DFT results

| formula | symmetry | system | functional | remark | result |
|---|---|---|---|---|---|
| Y2OS2 | P21/c | (001) surface, 6.7 Å film | DFT (LDA) | - | ionization energy 6.2 eV |
| Pb6 S2 Se3 Te1 | C2 | - | BEEF-vdW | doubtful | mean electron effective mass 0.15 m_e |